1. Sr3La4O9 (space group R3): DFT-r2SCAN volume 19 Å3/atom